Computed values

| Crystal | Space group | Functional | Refractive index at long wavelengths | Electronic permittivity | Refractive index at 589 nm | Birefringence at long wavelengths | Birefringence at 589 nm | Abbe number |
|---|---|---|---|---|---|---|---|---|
| C24H26N8 | P-1 | r²SCAN+rVV10 shifted to the HSE06 gap | 1.78 | 3.18 | 1.83 | 0.437 | 0.497 | 20 |